When a bilayer van der Waals heterostructure of MgBr₂ on GaSe in the antiparallel AbbA CbA configuration (site letters run upward, cations lowercase and anions uppercase, layers constrained to equal in-plane lattice constants) is calculated with optB86b-vdW (remark: not checked against measurements; sensitive to the choice of valence shells), the relative energy ΔE referenced to AbbA BaC stacking is -1.91 meV per unit cell and the perpendicular distance between facing atomic planes of neighbouring layers is 3.252 Å.

We ran optB86b-vdW on an antiparallel bilayer of CdCl2 on GaSe midway between AbbA BaC and AbbA CbA stacking (site letters run upward, cations lowercase and anions uppercase, layers constrained to equal in-plane lattice constants) (remark: not checked against measurements; sensitive to the choice of valence shells) and found that its relative energy ΔE referenced to AbbA BaC stacking is 12.70 meV per unit cell and its perpendicular distance between facing atomic planes of neighbouring layers is 3.227 Å.